First-principles data

HSE predicts that the (11-20) surface plane of InNi2SbO6 [R3] (O termination above O, O and Ni2InSb, from the bulk band edges) has an ionization potential of 8.07 eV.
HSE gives the (001) surface plane of Ga2MnSe4 [P-42m] (half a layer of Mn termination above 2 Se, from the bulk band edges) an ionization potential of 6.57 eV.
r²SCAN predicts that the (02-21) surface plane of Ti7Ca2O16 [R-3] (O termination above 3 O and Ti, from the bulk band edges) has an ionization potential of 6.91 eV.
HSE gives the (11-20) surface of C2H5CuINS [P31c] (ending in H over 2 H, from the bulk band edges) an ionization potential of 4.67 eV.